- Ag(001)/antifluorite-type Na<sub>2</sub>O(111) stack: r2SCAN+rVV10 spacing 2.79 Å
- Mo(110)/B-terminated aluminium diboride-type TaB<sub>2</sub>(0001) stack: r2SCAN+rVV10 spacing 1.90 Å